Computed values

compound	space group	method	result
Zr-In compound Zr4In	Imma, #74	DFT (r2SCAN)	Zr 4d partial density of states at the Fermi level per eV per Zr atom 1.29; In 5s partial density of states at the Fermi level per eV per In atom 0.034; In 5p partial density of states at the Fermi level per eV per In atom 0.30
La2In3Al2	C2/m	DFT (r2SCAN)	NN In–Al separation 2.84 Å; NN La–Al separation 3.25 Å
ZrPd4Al3	R-3m	DFT (r2SCAN)	electron occupation of the 4d subshell per zirconium atom 2.8; zirconium 4d band centre (filled states only, Fermi level at zero) -2.40 eV; electron occupation of the 4d subshell per palladium atom 9.3; palladium 4d band centre (filled states only, Fermi level at zero) -3.98 eV; electron occupation of the 3p subshell per aluminum atom 2.2; aluminum 3p band centre (filled states only, Fermi level at zero) -3.81 eV
CsTi3F9 (cesium titanium fluoride)	C2/m, #12	r2SCAN+U	Bader volume averaged over Cs sites 35.8 Å3; Bader volume averaged over Ti sites 8.8 Å3; Bader volume averaged over F sites 15.5 Å3
Sr2Mg3F10 (strontium magnesium fluoride)	C2/m, #12	hybrid DFT (HSE06)	computed bandgap 9.21 eV
FeGa2O4 (iron gallium oxide)	I41/amd, #141	r2SCAN+U	electron effective mass m* 0.30 m_e
Cs2KAlAs2 (cesium potassium aluminum arsenide)	Ibam, #72	r2SCAN+rVV10	valence-band separation E_v1 − E_v2 0.26 eV
Zr-Ni-Al compound ZrNiAl2	R-3m, #166	DFT (r2SCAN)	maximum ρλ over the transport axes 20.6 ×10⁻¹⁶ Ω m²; current spin polarization 25 %
Y2NiSb (yttrium nickel antimonide)	Amm2, #38	DFT (r2SCAN)	maximum ρλ over the transport axes 40.9 ×10⁻¹⁶ Ω m²
Ca-La-Mg compound CaLa5Mg4	P4/mmm, #123	DFT (r2SCAN)	atomic volume 33.5 A^3/atom
NaCu2AuCl8	P2/m	r2SCAN+rVV10	NN Cu–Cl separation 2.29 Å; NN Au–Cl separation 2.32 Å; NN Na–Cl separation 2.54 Å
Sr-Ca-Ag compound Sr2CaAg9	R-3m, #166	DFT (r2SCAN)	maximum ρλ over the transport axes 21.8 ×10⁻¹⁶ Ω m²
K3Ta2AsSe11	Cc	r2SCAN+rVV10	ΔH_f -0.84 eV atom⁻¹
RbLiHfS3 (rubidium lithium hafnium sulfide)	Cmcm, #63	r2SCAN shifted to the HSE06 gap	computed absorption threshold measured from the band-gap energy 0.16 eV; threshold energy for direct absorption of 10 per micrometer 3.25 eV; α_dir(589 nm) 0.00 per μm; maximum theoretical PV efficiency for a 0.5-micrometer-thick absorber (direct absorption only) 8.7 %
La3Rh2Ge4 (lanthanum rhodium germanide)	C2/m, #12	DFT (r2SCAN)	CIE 1976 lightness 74; a* 2; yellowness (b*) 3; CIELAB chroma C* 4
Hf-V-Al compound HfVAl2	P4/mmm, #123	DFT (r2SCAN)	avg. spin mag. moment per V (own + induced) 1.38 μB